Computed values

Crystal & Space group & Case & Method & Distance from beryllium to the furthest atom in its first coordination sphere [Å] & Perpendicular strain ε$_{⊥}$ along the (001) normal [%] \\
\hline
ZnBe$_{5}$O$_{6}$ & Cm & (001)-plane biaxial strain: +2% & PBE & 1.774 & -1.025 \\